Calculated properties

At the PBEsol level, IrCo8 (space group I4/mmm) shows a lowest optical phonon at the zone centre (negative if imaginary) of 131.9 cm⁻¹.

According to MACE-MPA-0 (machine-learned potential), L12 Cu3Ag has a lowest optical phonon at the zone centre (negative if imaginary) of 117.3 cm⁻¹.

According to PET-OMAD-S (machine-learned potential), V3Zn3Al (space group P63/m) has a lowest optical phonon at the zone centre (negative if imaginary) of 80.01 cm⁻¹.

At the SevenNet-0 (machine-learned potential) level, Zn6RhY2 (space group P-3m1, No. 164) shows a lowest optical phonon at the zone centre (negative if imaginary) of 37.12 cm⁻¹.